Simulation summary

orthorhombic Ga3Ir4ScLa2 (C222), Sr dopant on a La site (Sr_La), sublattice concentration 1/6 | DFT (PBEsol) | substitution energy 0.85 eV